Simulation summary

We ran TASK on r2SCAN+rVV10 geometries on a metal-ferroelectric-metal stack of (001)-oriented P4mm PbTiO$_3$ and Pt(001) electrodes at zero bias (17 cation planes thick, ending in PbO, fcc Pt strained to fit the film, abrupt single-domain model, with Sr in place of all the outermost cations at its top interface, polarized away from the top interface) (remark: not checked against measurements) and found that its out-of-plane internal field E$_{int}$ in the film (positive if parallel to the polarization) is -2.7 MV/cm.
We ran r2SCAN+rVV10 on a shorted metal-insulator-metal capacitor with MoSi$_2$(110) electrodes and a wurtzite AlN(0001) dielectric (8 cation planes thick, tetragonal MoSi2 strained to fit the film, abrupt single-domain model) (remark: not checked against measurements; an electrode reconstructed) and found that its out-of-plane internal field E$_{int}$ in the film (positive if parallel to the polarization) is -0.4 MV/cm.
We ran RPBE on r2SCAN+rVV10 geometries on a short-circuited SrRuO$_3$/BaTiO$_3$/SrRuO$_3$ (001) capacitor with a tetragonal P4mm film and RuO$_2$-terminated electrodes (17 cation planes thick, ending in BaO, cubic perovskite SrRuO3 strained to fit the film, abrupt single-domain model, with La in place of all the outermost cations at its top interface, polarized away from the top interface) (remark: not checked against measurements; sensitive to spin; a band edge is near the Fermi level in r2SCAN+rVV10, so carriers may spill into the film) and found that its out-of-plane internal field E$_{int}$ in the film (positive if parallel to the polarization) is -0.8 MV/cm.
We ran PBEsol on r2SCAN+rVV10 geometries on a shorted capacitor of wurtzite AlN (0001) between Ni-ended NiSi2(001) electrodes (8 cation planes thick, fluorite-type NiSi2 strained to fit the film, abrupt single-domain model) (remark: not checked against measurements; an electrode reconstructed) and found that its out-of-plane internal field E$_{int}$ in the film (positive if parallel to the polarization) is -3.9 MV/cm.
When a shorted capacitor of wurtzite Al0.67Sc0.33N (0001) on Ti-ended TiN(111) and under Al(111) (8 cation planes thick, ordered alloy with zigzag chains of the rarer cation, rock-salt TiN and fcc Al strained to fit the film, abrupt single-domain model, polarized away from the top interface) is calculated with RPBE on r2SCAN+rVV10 geometries (remark: not checked against measurements; the bottom electrode is strained by up to 5.6%; an electrode reconstructed), the out-of-plane internal field E$_{int}$ in the film (positive if parallel to the polarization) is 3.6 MV/cm.
We ran PBEsol on r2SCAN+rVV10 geometries on a short-circuited Zr(0001)/wurtzite AlN(0001)/Zr(0001) capacitor (8 cation planes thick, hcp Zr strained to fit the film, single domain) (remark: not checked against measurements; an electrode reconstructed; an interface reacted) and found that its out-of-plane internal field E$_{int}$ in the film (positive if parallel to the polarization) is 2.6 MV/cm.
We ran r2SCAN+rVV10 on a shorted capacitor of polar (Pca21) Hf0.5Zr0.5O2 (001) between Ti-ended TiN(111) electrodes (8 cation planes thick, ordered alloy, rock-salt TiN strained to fit the film, abrupt single-domain model, polarization counted from cubic fluorite, with 1 O added for each outermost cation at its top interface, polarized toward the top interface) (remark: not checked against measurements; a band edge is near the Fermi level in r2SCAN+rVV10, so carriers may spill into the film) and found that its out-of-plane internal field E$_{int}$ in the film (positive if parallel to the polarization) is -3.4 MV/cm.
When a metal-ferroelectric-metal stack of (111)-oriented Pca2_1 ZrO$_2$ and Cu(111) electrodes at zero bias (monodomain ferroelectric 6 cation layers thick, fcc Cu strained to be commensurate with it, sharp interfaces, zero of polarization at cubic fluorite) is calculated with PBEsol on r2SCAN+rVV10 geometries (remark: not checked against measurements; the electrode is strained by up to 5.3%), the out-of-plane internal field E$_{int}$ in the film (positive if parallel to the polarization) is -1.0 MV/cm.